Computed values

HfSiCSn (space group R3m) by GGA-PBEsol → ΔHf 0.50 eV atom⁻¹
ZnCd₄SSe₄ (space group Imm2) by DD-RSH-CAM → calculated minimum direct energy gap 2.057 eV
Sr₂AuAl (space group R3m) by r2SCAN meta-GGA → mean density of states in a window of roughly ±0.2 eV centred on EF 0.794 states/eV per atom, average Fermi velocity 3.931 10⁵ m/s
cuprite (Cu₂O), strained +1.5% in shear between [110] and [001] by DD-r2SCANH → calculated electronic band gap 1.78 eV [expt.: unstrained Cu2O (Pn-3m): band gap = 2.2 eV (0 K)]
BaHgGa2Al (space group I-4m2) by PET-MAD-S 1.6 (machine-learned potential) (remark: without LO-TO splitting) → ω_max(Γ) 227 cm^-1
Ba₃Cr₂S₆ (space group I4/mmm) by GGA-PBEsol → mean density of states in a window of roughly ±0.4 eV centred on EF 0.345 states/eV per atom, spin polarisation near the Fermi level 81.87 %, Voigt–Reuss–Hill shear modulus 28.21 GPa, aggregate Young's modulus Y (VRH) 72.72 GPa, elastic stiffness coefficient c11 104.3 GPa, elastic stiffness coefficient c12 46.93 GPa
Ti₂AlC (space group R-3m), (11-20) plane strained biaxially by -1.5% by r2SCAN meta-GGA → lattice constant c 20.35 Å, crystal density 4.115 g/cm³, average nearest-neighbour interatomic distance 2.270 Å, shortest C–neighbor distance in the first coordination shell 2.079 Å, d_max from C to its first coordination shell 2.103 Å, perpendicular strain ε⊥ along the (11-20) normal 0.606 % [expt.: unstrained Ti2AlC (P63/mmc): density = 4.11 g/cm³ (theoretical density from lattice parameters)]
SrInAgSe₃ (space group Cmcm) by r2SCAN meta-GGA → ΔHf -1.02 eV atom⁻¹
Y₂PtCu (space group Fm-3m) by r2SCAN meta-GGA → elastic stiffness coefficient c44 37.95 GPa, Poisson's ratio (Voigt–Reuss–Hill average) 0.329, longitudinal sound velocity vl (polycrystalline) 4.153 km s⁻¹, isotropic aggregate VS 2.098 km s⁻¹, Debye temperature ΘD from the average sound velocity 254.1 K
CuAuIn₂S₄ (space group I-4) by HLE17 → direction-averaged hole mass mh (harmonic mean) 0.418 m0
CdZn₂SSe₂ (space group I-4m2) by GGA-PBEsol → calculated electronic band gap 1.01 eV
rock-salt SnP by DFT-LDA → calculated electronic band gap 0.00 eV